Formula & Space group & Case & Theory & Remark & Electron effective mass [electron masses] \\
\hline
GeS2 & P42/nmc & - & LDA & - & 0.22 \\
Sn$_{3}$Ca$_{4}$O$_{10}$ & I4/mmm & - & r2SCAN & - & 0.34 \\
C$_{4}$H$_{4}$O$_{2}$ & P2$_{1}$ & - & r2SCAN+rVV10 & - & 1.69 \\
HfLi$_{2}$K$_{2}$S$_{4}$ & C2/m & constrained to the K$_{2}$Li$_{2}$HfSe$_{4}$ lattice & r2SCAN & doubtful & 0.64 \\
ordered SnSe$_{0.5}$Te$_{0.5}$ & - & two-dimensional (2D) nanosheet & rev-vdW-DF2 & doubtful & 0.11 \\
As4SO7 & P-1 & at 3 GPa & SOGGA & - & 1.10 \\
Ga3AlSe2S2 & P3m1 & - & PBEsol+D3(BJ) & - & 0.52 \\
ordered Ga$_{0.875}$Al$_{0.125}$Te$_{0.125}$Se$_{0.875}$ & P3m1 & - & r2SCAN+D3(BJ) & doubtful & 0.17 \\
MgSc$_{2}$Se$_{4}$ (magnesium scandium selenide) & P-42m & - & HSE06 & - & 1.31 \\
Sn2HfS4Se2 & C2/m & - & r2SCAN+D3(BJ) & - & 0.91 \\
CdAg$_{2}$S$_{2}$ & P2$_{1}$/c & - & r2SCAN & - & 0.11 \\
ordered AgIn$_{0.5}$Ga$_{0.5}$O$_{2}$ & P-3m1 & - & TASK & - & 0.35 \\
AlScAg$_{2}$STe$_{3}$ & P1 & - & PBEsol & - & 0.72 \\
Bi3SbO2S4 & Cm & at 1.5 GPa & LDA & - & 0.26 \\
Li4CuBr5 & R3m & +2% uniaxial strain along [11-20] & SCAN & - & 0.39 \\
Sn$_{2}$ZrS$_{4}$Se$_{2}$ & Cm & +2.4% axial strain along [010] at fixed cross-section & LAK & - & 0.82 \\
orthorhombic perovskite strontium zirconate & Pnma & biaxially strained by +3% in the (100) plane & PBEsol & - & 0.62 \\
CaIrO3-type magnesium metagermanate & - & biaxially strained by +0.5% in the (001) plane & LAK & - & 0.30 \\
AgScSe$_{2}$ & R-3m & - & TASK & - & 1.07 \\
C$_{4}$OS$_{5}$ & Pc & pressure: 2 GPa & rVV10 & - & 1.59 \\
chalcopyrite copper aluminum diselenide & I-42d & biaxially strained by -1.5% in the (100) plane & LDA & - & 0.12 \\
KCNTe & Pbcm & - & PBEsol & - & 0.77 \\
AgBC$_{4}$P$_{4}$ & P-43m & - & r2SCAN & - & 1.80 \\
C$_{4}$H$_{4}$N$_{8}$ & P2$_{1}$/c & pressure: 0.5 GPa & BEEF-vdW & - & 1.87 \\
Li$_{2}$RbBrCl$_{2}$ & Immm & uniaxial strain ∥ [010]: -1.6% & r2SCAN & - & 0.41 \\
Mg2Pb2P3As & C2 & - & MN15-L & - & 0.12 \\
C$_{30}$H$_{12}$O$_{4}$ & P-1 & pressure: 8 GPa & r2SCAN+rVV10 & - & 1.70 \\
ordered Mg$_{0.4}$Cd$_{0.4}$Zn$_{0.2}$Se & R3m & - & PBEsol & doubtful: the gap is so narrow that the bands may be inverted & 0.20 \\
RbCdCO$_{3}$H & P-6m2 & constrained to the KCdCO$_{3}$H lattice & PBEsol & - & 0.34 \\
AlNiTlF$_{6}$ & P312 & biaxially strained by +1.2% in the (0001) plane & PBEsol & - & 5.03 \\
post-perovskite alumina & - & pressure: 6 GPa & PBEsol & - & 0.37 \\
PbZrO$_{3}$ (lead zirconate) & Pbam & biaxially strained by +1% in the (001) plane & r2SCAN & - & 0.38 \\